DFT results

DD-PBE0 on HSE06 geometries run on Si, C_i-Sn_Si complex, charge +1, spin 1/2, about Cs symmetry, nucleus: Si with 4 Si at 2.33 to 2.36 Å, 3.2 Å from the atom with the most spin, mean of 2 alike (remark: sensitive to the k-mesh; rough, as it's sensitive to the k-mesh; the isotropic part lacks core polarization) finished: Fermi-contact hyperfine coupling a for silicon-29 = -25.6 MHz, ²⁹Si anisotropic hyperfine parameter b (with A∥ = a + 2b) = -5.19 MHz